CdMgZnSSe2 (Cc)
functional: DD-r2SCANH
theoretical band-gap energy: 3.29 eV

Sc2S2Se (Immm)
functional: revM06
theoretical band-gap energy: 3.72 eV